First-principles data

According to RPBE//r2SCAN+rVV10, the etch step F2(g) → F (on a further Si) + F (on a further Si and a further Si), with the surface's Si-Si parted (the first reaction of F2 near the Si-Si dimer bond of (*Ge)2(*SiF)SiF; Ge in place of two of the site's Si neighbours) on Si(100)-(2×1), with one F on each dimer atom (1.18 nm² cell) (remark: not checked against measurements) has an adsorption energy before reaction (negative if bound) of 0.19 eV and a reaction energy (from the separated reactants to the product) of -4.88 eV.
According to RPBE//r2SCAN+rVV10, the etch step (*O)SiF3 + H(g) → *OH + SiF3(g) (H• breaking the last Si-O back bond, from the O side; once the site has reacted with 2 HF) on SiO2(101) (α-cristobalite, 4.9 F/nm²) (computational cell spanning 1.63 nm² in the surface plane) (remark: not checked against measurements) has an adsorption energy before reaction (negative if bound) of 0.10 eV, a reaction energy (from the separated reactants to the separated products) of 0.24 eV, a reaction energy (from the separated reactants to the separated products, at the best site found) of 0.09 eV and a reaction energy (from the separated reactants to the adsorbed products, before desorption) of 0.33 eV.